DFT results

Formula & Symmetry & Case & Method & Remark & Result \\
\hline
bare TiN(100) & - & surface Ti atom (bonded to 5 N, and to N of the adsorbate; 0.1 Å below the adsorbate-free surface's top heavy atom; one of 2 alike) beside the adsorbed product of the step Zr(NEtMe)4 → Zr(NEtMe)3* + NEtMe*, coverage 0.86 per nm² & r2SCAN on r2SCAN+rVV10 geometries & the product may have lower forms & Bader charge on Ti in the ground state 1.79 e; final-state Bader charge of Ti, including the core-hole charge 1.42 e; initial-state Ti 2p3/2 CLS range over like atoms (max − min) 0.12 eV \\
molybdenum phosphide & P-6m2, No. 187 & interstitial Ti (Ti_i) diffusion & r2SCAN & - & titanium Bader net charge in the minimum-energy state 1.13 e; magnetic moment of the titanium atom in the minimum-energy configuration 0 Bohr magnetons; relaxation volume in the lowest-energy state 17.1 Å^3; closest Ti-P contact in the lowest-energy structure 2.32 Å; closest Ti-Mo contact in the lowest-energy structure 2.44 Å \\